Calculated properties

Pb2LaNbO6 in Pmm2
functional: PBE0@PBE
calculated bandgap: 3.6 eV